First-principles data

1. TiNbO4 (titanium niobium oxide), (100)-oriented slab, ~13 Å thick ({110} of the parent tetragonal lattice): HSEsol (remark: doubtful: this k-mesh is coarse for a metal) work function 4.83 eV
2. ordered Ga0.75Al0.25N (space group P-43m, cubic), neutral H interstitial defect (H_i), 32-atom simulation cell, with respect to the elemental phases: PBEsol formation energy 2.91 eV
3. Mo3S4SeTe (space group Cm, monoclinic): HSE06@PBE calculated widest gap near the Fermi level 1.290 eV, calculated gap between filled and empty levels 1.290 eV
4. MnFeTa2O8 (manganese iron tantalum oxide) (space group Cm, monoclinic): PBE formation energy -2.26 eV per atom
5. Si-XII, neutral vacancy (V_Si) (site 2 of 2), 32-atom simulation cell, with respect to the elemental phases: optB88-vdW (remark: doubtful: it includes the strain energy of another functional's geometry) formation energy 2.35 eV
6. HfNb2CN2 (space group P-3m1): PBEsol density of states within about 0.4 eV of the Fermi level 0.359 states/eV per atom
7. ScGe2SbS5 (space group P3m1, trigonal), 2D sheet, 1L: LDA (remark: doubtful: it includes the strain energy of another functional's geometry) formation energy -0.78 eV per atom
8. ordered Hf0.5Zr0.5SSe, 2D sheet: r²SCAN electron affinity 5.19 eV
9. α-quartz SiO2 (space group P3221, trigonal), (0001) surface plane, film thickness 7.3 Å: HSE06@PBE electron affinity 4.34 eV [measured: SiO2 (phase not stated): electron affinity = 0.9 eV]
10. CoSBr (space group Pmmn, orthorhombic): vdW-DF-cx volume 19.4 Å³ per atom
11. SnGe2N4 (space group P21/m), (010) surface, 4.8 Å film: SCAN calculated smallest direct gap 0.266 eV
12. HfZrTi6N8 (space group Amm2): PBE volume 10.3 Å³ per atom
13. Si2CSn (space group R3m, rhombohedral): HSE06 calculated widest gap near the Fermi level 0.302 eV, calculated gap between filled and empty levels 0.302 eV
14. C15 Bi2Cs, Pb dopant on a Bi site (Pb_Bi), 1-in-16 replacement: PBE (remark: doubtful) density of states within about 0.4 eV of the Fermi level 0.377 states/eV per atom
15. Ga-I, (0 0 1) surface plane, film thickness 7.0 Å: PBE surface energy 0.44 J/m² [measured: Ga (Cmce): mean surface energy = 0.767 J/m² (283 to 293 K)]
16. Mg3Sb2 (magnesium antimonide) (space group P-3m1, trigonal), neutral Li interstitial defect (Li_i), 45-atom simulation cell: r²SCAN largest shift of a host atom 0.123 Å
17. Ga3AlO6 (space group R3), Cd substituting for Al, 1 in 4: PBE substitution energy 7.29 eV
18. Hf3TaNb2N6 (hafnium tantalum niobium nitride) (space group P3m1, trigonal), S dopant on a N site (S_N) (site 1 of 6), x_S = 16.7%: LDA density of states within about 0.4 eV of the Fermi level 0.323 states/eV per atom
19. bcc Fe, (0 0 1) surface plane, film thickness 11.3 Å: r²SCAN density of states within about 0.2 eV of the Fermi level 0.604 states/eV per atom, spin polarisation near the Fermi level -61.52 %, largest spin moment on one atom 3.159 μB
20. LuInO3 (lutetium indium oxide) (space group R-3, rhombohedral), (0001) surface plane, film thickness 9.8 Å: r²SCAN mean distance to the nearest neighbour 2.117 Å, distance between the film's outermost nuclei 8.384 Å, shortest distance between two atoms 2.034 Å
21. Co-Cu compound CoCu (space group Pmmn, orthorhombic), (0 0 1) surface plane, film thickness 5.0 Å: PET-OMat-S (machine-learned potential) surface energy 1.82 J/m²
22. CoP (cobalt phosphide), (001)-oriented slab, around 11 angstroms thick, outermost phosphorus swapped out for boron: PBEsol work function 4.94 eV
23. Zn2NCl (space group Pna21, orthorhombic), (0 1 0) surface plane, film thickness 3.6 Å: PBEsol ionization potential 5.75 eV
24. GeSiO4 (space group Cmmm), (100) surface, 12.1 Å film: PBE ionization potential 8.02 eV
25. ordered Mo0.5W0.5Si2 (space group Cmmm, orthorhombic): PBEsol mean distance from Mo to its 10 nearest neighbours 2.607 Å
26. Pt-Cu-Al compound PtCuAl4 (space group I422, tetragonal), In dopant on an Al site (In_Al), 1-in-16 replacement: LDA lattice constant a 6.085 Å, lattice constant c 4.933 Å, mean distance from the doped site to its 15 nearest neighbours 3.014 Å, change in volume per atom 1.658 %
27. chalcopyrite MgSnAs2 (space group I-42d), neutral As vacancy, 32-atom cell: PBEsol mean outward shift of the defect site's first shell of neighbours -0.027 Å, largest shift of a host atom 0.378 Å
28. Ti7CN6 (space group R-3m, rhombohedral), Zr dopant on a Ti site (Zr_Ti) (site 2 of 4), x_Zr = 4.76%: r²SCAN density of states within about 0.4 eV of the Fermi level 0.381 states/eV per atom
29. Bi3Sb3Se4Te5, neutral Se-on-Te antisite (site 5 of 5) in a sheet, 30-atom cell: LDA (remark: doubtful) electron affinity 4.80 eV
30. TaVH (tantalum vanadium hydride) (space group Cm, monoclinic): PBEsol density of states within about 0.2 eV of the Fermi level 0.612 states/eV per atom, mean Fermi velocity 4.546 10⁵ m/s
31. NiCO3 (space group R-3c, rhombohedral), Co dopant on a Ni site (Co_Ni), 1-in-8 replacement: r2SCAN+rVV10 net spin moment of the cell 1 μB, largest spin moment on one atom 2.696 μB
32. Pd-Au compound PdAu (space group P4/nmm, tetragonal), (1 1 0) surface plane, film thickness 8.1 Å: PBE surface energy 1.27 J/m²